DFT-r2SCAN gives Cu substituting for Al at the Σ7 (321)[-111] symmetric tilt grain boundary in CsCl-type RuAl (3.0 solute atoms per nm²) a shortest Cu-Ru contact of 2.50 Å, a shortest Cu-Al contact of 2.59 Å, a QTAIM (Bader) atomic charge of the Cu solute of -0.11 e and a segregation-induced normal expansion of the grain boundary, relative to the undecorated boundary of -0.08 Å.